Simulation summary

[r2SCAN] PdPt3Si4 in No. 9: formation energy = -0.65 eV atom⁻¹
[SevenNet-l3i5 (machine-learned potential)] SrPdBr6 in No. 148 (remark: without LO-TO splitting): top zone-centre optical mode = 202 cm-1
[rigid-ion Morse (force field)] cubic barium titanium oxide in No. 221, +3% [001]/[110] shear strain: E(ε) − E(0) = 4.702 meV per atom, shear stress component = 3.917 GPa
[LDA] MgTl2HfTe4 in No. 132: electronic DOS in a window of about ±0.4 eV centered on the Fermi energy = 0.300 states/eV per atom